Simulation summary

Compound	System	Method	Remark	Result
an O vacancy near the interface of amorphous SiO2 on amorphous InGaZnO4	0.1 Å into the amorphous SiO2 from interface 2	HISS	one site in one model; a metastable level in HSE06; the same calculation in HSE06 missed its lab check	+1/0 CTL referenced to the VBM of amorphous InGaZnO4 2.04 eV
near-interfacial O_i defect in an a-HfO2/a-InGaZnO4 stack	3.2 Å into the amorphous HfO2 from interface 2, bonded to 1 Hf + 1 O at charge +2, bonded to 1 Ga + 2 In + 1 Zn at charge -2	HISS	one site in one model; a metastable level in HSE06; the defect moves or rebonds away from this site; not converged with the cell's size; its depth differs with its charge; the same calculation in HSE06 missed its lab check	-1/-2 CTL referenced to the VBM of amorphous InGaZnO4 1.31 eV
Al substituting for Ga near the a-Al2O3/a-InGaZnO4 interface	interface 1, depth 1.1 Å into a-InGaZnO4, 4 oxygen neighbors	TASK	one site in one model; one charge is only metastable; the glass itself may hold the carrier; the same calculation in HSE06 missed its lab check	+1/0 CTL referenced to the VBM of amorphous InGaZnO4 -0.10 eV